Simulation summary

At the r2SCAN+rVV10 level, orthorhombic Cs2ScGaSe4 [Fddd] shows a principal component of the electric field gradient at the cesium site of 6.79 ×10²¹ V/m², an EFG asymmetry parameter η at the Cs site of 0.44, a Cs NQCC (absolute value) of 0.563 MHz, a highest Cs NQR frequency of 0.118 MHz, a principal component of the electric field gradient at the scandium site of -1.00 ×10²¹ V/m² and an EFG asymmetry parameter η at the Sc site of 0.83.

According to r²SCAN, hexagonal La6NiGa2 [P-62m] has an interband ε_2 at 3 eV of 9.8 and an interband ε_2 at 5 eV of 5.4.

According to r2SCAN+rVV10, monoclinic Ba3SrIr [Cc] has an elastic constant C11 of 24.2 GPa, an elastic constant C12 of 4.2 GPa, an elastic constant C13 of 7.9 GPa, an elastic constant C22 of 22.4 GPa, an elastic constant C23 of 8.0 GPa and an elastic constant C33 of 17.3 GPa.

At the r2SCAN + spin-orbit coupling level, Sr4Bi2O [I4/mmm] shows a spin-splitting energy ΔE (VB) of 0.00 meV, an α (VB spin splitting) of 0.00 eV Å, a magnitude of the conduction-band spin splitting of 0.00 meV and a conduction-band spin-splitting coefficient α of 0.00 eV Å.